At the PBE+D3(BJ) level, the tungsten rhenium sulfide WReS4 (No. 8) shows a heat of formation of -0.69 eV/atom.
At the HSE06@PBE level, the V_O⁰ defect (next to 4 Cd and 2 Mg) in magnesium cadmium oxide Mg2CdO3 (No. 139) (30-atom simulation cell) shows a calculated maximum gap around the Fermi energy of 2.382 eV and a calculated energy of the lowest unoccupied state relative to the highest occupied state of 2.382 eV.
According to PBE+D3, the Bi_Si defect (next to 4 C) in ordered Si1.5Ge0.5C (No. 119) (1 out of 15) has a substitution energy of 3.81 eV.
At the PBE level, the (110) surface of Cu2InAl3 (Fmm2) (6.5 Å film) shows a specific surface energy of 0.85 J/m^2.